EAM (force field) predicts that cubic Ni-Al compound NiAl [P213] has an energy relative to the CsCl type structure of 38.05 meV/atom.